First-principles data

Compound; Method; Shortest bond from adsorbate C to surface Ir [Å]; Longest C-C bond length within the adsorbate [Å]; C-H bond length within the adsorbate [Å]
CHCH₂CHC(ads) on Ir(211); rev-vdW-DF2; 2.03; 1.53; 1.10